Simulation summary

## CaOBr, Se substituting for Br in a sheet, 1 in 8
DFT (r2SCAN) results
remark: doubtful
electron affinity: 6.5 eV

## Au7Ag5 intermetallic (C2/m, No. 12)
PET-OMAD-S (machine-learned potential) results
Voigt–Reuss–Hill shear modulus: 32.25 GPa
polycrystalline Young's modulus (Hill): 89.64 GPa
Hill-averaged Poisson ratio: 0.390
longitudinal wave velocity of the polycrystalline aggregate: 3.365 km/s
transverse sound velocity vt of the polycrystalline aggregate: 1.429 km/s
Debye temperature ΘD from the average sound velocity: 187.8 K

## BaCuSF (P4/nmm)
MS0 results
theoretical band gap: 1.9 eV
measured: band gap = 3.2 eV (P4/nmm, 298 K, bulk, undoped)

## Au2AgZn intermetallic (P4/mmm, No. 123), (110) surface, d_slab = 8.3 Å
hybrid DFT (HSE06) results
theoretical band gap: 0.0 eV

## barium scandium lead oxide Ba6ScPbO2 (Fm-3m, No. 225)
N12 results
incompressibility: 30 GPa

## HfAuAl intermetallic (P-6m2, No. 187), (11-20) surface, d_slab = 6.6 Å
MS1 results
surface energy per unit area: 1.8 J m⁻²

## PdHg intermetallic (P2_13, No. 198), (001) surface, d_slab = 13.0 Å
hybrid DFT (HSE06) results
theoretical band gap: 0.0 eV

## zinc indium aluminum telluride ZnInAlTe4 (I-4, No. 82), hafnium at the indium position (Hf_In), substitution level 1/5
CAM-B3LYP results
net μ_spin per cell: 1 μ_B
largest atomic spin magnetic moment: 0.623 μ_B

## SrRh2Sn2 intermetallic (I4/mmm, No. 139), (100) surface, d_slab = 8.8 Å
hybrid DFT (HSE06) results
WF: 3.8 eV

## ordered NiGe0.5Si0.5 (Pmc2_1, No. 26), (010) surface, d_slab = 11.3 Å
DFT (PBEsol) results
WF: 4.4 eV

## scandium aluminum nitride Sc2AlN (P6_3/mmc, No. 194)
DFT (r2SCAN) results
lattice constant a: 3.206 angstrom
cell parameter along the c axis: 14.49 angstrom

## Ca2MnI6, Te substituting for I in a sheet, 1 in 24
DFT (r2SCAN) results
lattice constant a: 7.628 angstrom
vertical distance between the top and bottom atoms: 3.510 angstrom
mean dopant-site bond length (CN = 3): 2.978 angstrom
areal strain based on area per atom: 0.065 %